Simulation summary

With HSE, we obtain for GaCd2CuS4 (I-42m) a ρ of 4.553 g/cc, an average distance from each atom to its closest neighbor of 2.369 Å, a cell parameter a of 5.610 Å, a unit cell dimension c of 11.27 Å and an average Cu-site bond length (4 nearest neighbors) of 2.377 Å.
With r2SCAN+D3(BJ), we obtain for C30H36Br2N2O4 (P-1) (at 1.5 GPa) a ρ of 1.754 g/cc, an average distance from each atom to its closest neighbor of 1.167 Å, a minimum first-shell distance around Br of 1.884 Å, a longest Br–neighbour distance in the first coordination sphere of 1.884 Å and a relative change in volume ΔV/V_0 of -9.943 %.
With r2SCAN+D3(BJ), we obtain for Bi4Cu2Ba (Cmmm) a ρ of 9.357 g/cc, an average distance from each atom to its closest neighbor of 2.851 Å, a cell parameter a of 4.622 Å, a lattice parameter b of 18.31 Å, a unit cell dimension c of 4.615 Å and an average Cu-site bond length (5 nearest neighbors) of 2.784 Å.
With r²SCAN, we obtain for MoC (F-43m) a ρ of 7.016 g/cc, an average distance from each atom to its closest neighbor of 2.025 Å, a cell parameter a of 4.676 Å and a minimum Mo–neighbor distance d_min of 2.025 Å. Experiment gives MoC (hexagonal) a density of 8.8 g/cm³ (theoretical density, approximate).
Calculations on Sc5SeP4 (R-3m) with r²SCAN yield a ρ of 3.713 g/cc, an average distance from each atom to its closest neighbor of 2.637 Å, a cell parameter a of 3.778 Å, a unit cell dimension c of 46.41 Å and an average P-site bond length (6 nearest neighbors) of 2.646 Å.
Calculations on CdSrBa2Te4 (Imma) (Imma ordered phase, 62% dissimilar pairs) with HSE yield a ρ of 5.354 g/cc, an average distance from each atom to its closest neighbor of 3.284 Å, a cell parameter a of 9.471 Å, a lattice parameter b of 13.60 Å and a unit cell dimension c of 9.486 Å.
With GGA-PBEsol, we obtain for TaFe3 (Pm-3m) a ρ of 12.13 g/cc, an average distance from each atom to its closest neighbor of 2.564 Å, a cell parameter a of 3.627 Å and an average Ta-site bond length (12 nearest neighbors) of 2.564 Å.
With GGA-PBEsol, we obtain for Zn2SnCdTe4 (Fmm2) a ρ of 5.442 g/cc and an average distance from each atom to its closest neighbor of 2.727 Å.
Calculations on Cs2MgGeS4 (I-42m) with GGA-PBEsol yield a ρ of 3.660 g/cc, an average distance from each atom to its closest neighbor of 2.551 Å, a cell parameter a of 8.192 Å, a unit cell dimension c of 6.639 Å and an average Cs-site bond length (10 nearest neighbors) of 3.503 Å.
With r²SCAN, we obtain for Cu5Ru3Ta8 (P4mm) a ρ of 14.06 g/cc, an average distance from each atom to its closest neighbor of 2.636 Å, a cell parameter a of 4.521 Å, a unit cell dimension c of 11.96 Å and an average Ta-site bond length (14 nearest neighbors) of 2.925 Å.
With GGA-PBEsol, we obtain for RaO (P6_3/mmc) a ρ of 9.170 g/cc, an average distance from each atom to its closest neighbor of 2.801 Å, a cell parameter a of 3.879 Å, a unit cell dimension c of 6.728 Å and a minimum Ra–neighbor distance d_min of 2.801 Å.
Calculations on Ca2TiBiSe6 (R-3) with r²SCAN yield a ρ of 4.937 g/cc, an average distance from each atom to its closest neighbor of 2.668 Å, a cell parameter a of 7.279 Å, a unit cell dimension c of 17.83 Å and an average Ca-site bond length (6 nearest neighbors) of 2.955 Å.
Calculations on LaPt2Ga2 (P4/nmm) with r²SCAN yield a ρ of 11.38 g/cc, an average distance from each atom to its closest neighbor of 2.678 Å, a cell parameter a of 4.330 Å, a unit cell dimension c of 10.40 Å and a mean first-shell distance at the Pt site of 2.546 Å.
Calculations on Al3Ga2InP6 (R3) with r²SCAN yield a ρ of 3.404 g/cc, an average distance from each atom to its closest neighbor of 2.377 Å, a cell parameter a of 6.763 Å, a unit cell dimension c of 19.25 Å and an average P-site bond length (4 nearest neighbors) of 2.398 Å.
With r2SCAN+D3(BJ), we obtain for ordered WS0.5Se1.5 (P3m1) a ρ of 8.875 g/cc and an average distance from each atom to its closest neighbor of 2.490 Å.
Calculations on Sc6GeTe3Se2 (C2/m) with GGA-PBEsol yield a ρ of 5.523 g/cc, an average distance from each atom to its closest neighbor of 2.722 Å, a cell parameter a of 6.818 Å, a lattice parameter b of 11.80 Å, a unit cell dimension c of 6.978 Å and a conventional-cell β of 109.0 deg.